{"formula": "BiAsO4", "sg": "P21/c", "xc": "r²SCAN", "bulk over shear modulus": 2.08, "longitudinal sound speed [km/s]": 4.47, "transverse sound speed [km/s]": 2.42, "mean sound speed [km/s]": 2.70, "Debye temperature [K]": 338, "minimum lattice thermal conductivity [W/(m K)]": 0.91}
{"formula": "Na3NbO4", "sg": "C2/m", "xc": "r²SCAN", "elastic constant (C46) [GPa]": -4.8}
{"formula": "Al4AuCu3Sr2", "sg": "#115", "xc": "r²SCAN", "field gradient Vzz (Sr) [×10²¹ V/m²]": 1.08, "field gradient's asymmetry (Sr)": 0.00, "quadrupole coupling size (Sr) [MHz]": 7.98, "highest NQR line (Sr) [MHz]": 1.33}
{"formula": "O8P2PbTh", "sg": "#2", "xc": "r²SCAN", "calculated least direct gap with spin-orbit coupling [eV]": 4.65}
{"formula": "CrNb4Si3", "sg": "#140", "xc": "r²SCAN", "log moment slope with log volume": 1.91, "hydrostatic bulk modulus [GPa]": 187}
{"formula": "Mg2Pd2Pt3", "sg": "C2/m", "xc": "r²SCAN", "formation energy [eV per atom]": -0.56}
{"formula": "AgP2 (silver diphosphide)", "sg": "#12", "xc": "r²SCAN", "resistivity times mean free path along worst axis [×10⁻¹⁶ Ω m²]": 228}
{"formula": "CdGaInSe2Te2", "sg": "#5", "xc": "r²SCAN+rVV10 shifted to the HSE06 gap", "refractive index at 589 nm (along b)": 3.10, "refractive index at 589 nm (at 11° from a)": 3.11, "refractive index at 589 nm (at 33° from c)": 3.19}
{"formula": "SrPd2Au", "sg": "R-3m", "xc": "r²SCAN", "absorption of a small sphere in water (400 to 700 nm) [μm²/μm³]": 18, "absorption of a small sphere in water (700 to 1350 nm) [μm²/μm³]": 4.3}
{"formula": "fluor-buergerite (Al6B3FFe3NaO30Si6)", "xc": "r²SCAN+U", "shear modulus [GPa]": 84.2, "Young's modulus [GPa]": 208, "Poisson ratio": 0.24, "density [g/cm³]": 3.34, "hydrostatic bulk modulus [GPa]": 122, "universal anisotropy index": 0.57, "observed": "density 3.31 g/cm³ (buergerite)"}
{"formula": "As2CaZr", "sg": "#166", "xc": "r²SCAN", "formation energy [eV per atom]": -1.41}
{"formula": "Br3Cu2I", "sg": "#6", "xc": "HSE", "calculated band gap [eV]": 1.28}
{"formula": "Ni4RhGa", "sg": "P-1", "xc": "r²SCAN", "site moments (Rh) [μB]": 0.31}
{"formula": "BC2Ta4", "sg": "#63", "xc": "r²SCAN", "mean Bader basin volume (Ta) [Å³]": 12.9, "mean Bader basin volume (B) [Å³]": 13.1, "mean Bader basin volume (C) [Å³]": 11.1}
{"formula": "Cl6InNa2V", "sg": "#1", "xc": "r²SCAN+U+rVV10", "band centre from the valence band top (filled shells, Cl 3p) [eV]": -2.95}
{"formula": "ScTe (scandium monotelluride)", "sg": "#194", "xc": "r²SCAN", "bulk modulus [GPa]": 68}